DFT results

Formula & Space group & System & Method & Remark & Result \\
\hline
Si$_5$C & - & slab cut parallel to the (11$\bar{2}$0) plane, about 7 Å thick ({110} on the underlying cubic axes) & rSCAN & - & average DOS within approximately ±0.2 eV of the Fermi level 0.161 states/eV per atom \\
Ti2GeSi3 & P2/c & (001) surface, 8.6 Å film & WC & - & average DOS within approximately ±0.2 eV of the Fermi level 0.701 states/eV per atom \\
Nb$_2$C(10$\bar{1}$0) & P$\bar{3}$m1 & 10.9 Å film & DFT (PBE) & - & average DOS within approximately ±0.2 eV of the Fermi level 0.696 states/eV per atom \\
InGaNAs & P3m1 & - & DFT-LDA & - & average DOS within approximately ±0.2 eV of the Fermi level 0.108 states/eV per atom \\
LaY(11$\bar{2}$0) & P$\bar{6}$m2 & 10.7 Å film & DFT (PBE) & - & average DOS within approximately ±0.2 eV of the Fermi level 1.590 states/eV per atom \\
PdNiSi$_2$(010) & Pmc2$_1$ & 17.8 Å film & DFT (PBE) & - & average DOS within approximately ±0.2 eV of the Fermi level 0.422 states/eV per atom \\
Sc$_2$Pt$_3$Si$_2$ & - & slab cut parallel to the (010) plane, about 9 Å thick & DFT (PBEsol) & - & average DOS within approximately ±0.2 eV of the Fermi level 0.485 states/eV per atom \\
TiOBr & Pmmn & free-standing 2D crystal, 1 layer & DFT-LDA & - & average DOS within approximately ±0.2 eV of the Fermi level 0.517 states/eV per atom \\
SrAg$_2$ & - & slab cut parallel to the (110) plane, about 8 Å thick, with Al for the outermost Ag & DFT (PBE) & doubtful & average DOS within approximately ±0.2 eV of the Fermi level 0.549 states/eV per atom \\
C14 Laves phase CaLi2 & P63/mmc & (10-10) surface, 10.6 Å film & r2SCAN meta-GGA & - & average DOS within approximately ±0.2 eV of the Fermi level 0.705 states/eV per atom \\
MoPt2-type VPt$_2$(010) & - & 3.8 Å film & DFT (PBE) & - & average DOS within approximately ±0.2 eV of the Fermi level 1.789 states/eV per atom \\
TiWGa$_6$(010) & C2/m & 9.5 Å film & DFT (PBE) & - & average DOS within approximately ±0.2 eV of the Fermi level 0.585 states/eV per atom \\
HfZrC$_2$(110) & P4/mmm & 11.5 Å film & rev-vdW-DF2 & - & average DOS within approximately ±0.2 eV of the Fermi level 0.192 states/eV per atom \\
TiWCN(11$\bar{2}$0) & P3m1 & 8.6 Å film & DFT-LDA & - & average DOS within approximately ±0.2 eV of the Fermi level 0.670 states/eV per atom \\
Cu$_2$HfP$_2$(0001) & P$\bar{3}$m1 & 18.3 Å film & DFT (PBEsol) & - & average DOS within approximately ±0.2 eV of the Fermi level 0.150 states/eV per atom \\
TaSi2C3 & P3m1 & (11-20) surface, 7.9 Å film & DFT (PBEsol) & - & average DOS within approximately ±0.2 eV of the Fermi level 0.193 states/eV per atom \\
MnCo & P$\bar{6}$m2 & - & r2SCAN meta-GGA & - & average DOS within approximately ±0.2 eV of the Fermi level 1.274 states/eV per atom; Fermi velocity averaged over the Fermi surface 3.220 10⁵ m/s \\
Al & - & slab cut parallel to the (0001) plane, about 7 Å thick, with Co for the outermost Al & DFT (PBEsol) & doubtful & average DOS within approximately ±0.2 eV of the Fermi level 1.664 states/eV per atom; maximum spin magnetic moment on a single atom 0.878 μ_B \\
VSi$_2$ & - & slab cut parallel to the (0001) plane, about 8 Å thick, with Nb for the outermost V & PW91 & - & average DOS within approximately ±0.2 eV of the Fermi level 0.763 states/eV per atom \\
SnGeSe$_4$ & P2/m & free-standing 2D crystal, 2 layers & rev-vdW-DF2 & doubtful & average DOS within approximately ±0.2 eV of the Fermi level 0.127 states/eV per atom \\
beta-WP$_2$(010) & - & 22.4 Å film & rev-vdW-DF2 & - & average DOS within approximately ±0.2 eV of the Fermi level 0.294 states/eV per atom \\
AgCu(001) & C2/m & 4.3 Å film & vdW-DF-C09 & - & average DOS within approximately ±0.2 eV of the Fermi level 0.313 states/eV per atom \\
Rh(311) & - & 12.5 Å film & DFT (PBE) & - & average DOS within approximately ±0.2 eV of the Fermi level 1.520 states/eV per atom \\
RuAuGe2 & Pmn21 & (100) surface, 3.7 Å film & PW91 & - & average DOS within approximately ±0.2 eV of the Fermi level 0.823 states/eV per atom \\